DFT results

* BaPd (P63/mmc), (21-30) surface: DFT-r2SCAN workfunction 2.2 eV
* Cd<sub>5</sub>In<sub>9</sub>Ni<sub>21</sub>Sb<sub>7</sub> (#174): DFT-r2SCAN density ρ 8.55 g/cc, decomposition energy (negative if stable) 14 meV/atom, cohesive energy (E<sub>coh</sub>) 3.57 eV atom⁻¹, total DOS at the Fermi energy 0.49 per eV per atom
* NiO<sub>24</sub>Ti<sub>11</sub> (#65): r²SCAN+U density ρ 4.34 g/cc, decomposition energy (negative if stable) 42 meV/atom
* GeNiZr half-Heusler: DFT-r2SCAN modulus of rigidity 88 GPa, Young's modulus E 221 GPa
* Bi<sub>4</sub>S<sub>2</sub>Se (#166), (0001) slab: DFT-r2SCAN ΔE<sub>ads</sub> of undissociated H<sub>2</sub>O at the r²SCAN level -0.21 eV
* Co<sub>9</sub>Ge<sub>4</sub>La (#140): DFT-r2SCAN magnetization M 0.9 μ_B/atom
* elpasolite Cs2NaScBr6 (Fm-3m): r²SCAN+rVV10 atomic volume 33 A^3/atom
* Mo<sub>4</sub>PoTe<sub>7</sub> (#164): the study of doping limits (r²SCAN+rVV10, against HSE06's band edges) p-type Fermi level limit above E<sub>v</sub> -0.80 eV, n-type Fermi-level limit below E<sub>C</sub> -0.75 eV